Computed values

When an antiparallel bilayer of GaSe-type InTe midway between AbbA BaaB and AbbA CbbC stacking (site letters run upward through the stack, cations lowercase and anions uppercase) is calculated with r2SCAN+rVV10 (remark: not checked against measurements), the relative stacking energy (reference: AbbA BaaB) is 21.53 meV per unit cell and the vertical distance between the nearest atomic planes of adjacent layers is 3.551 Å.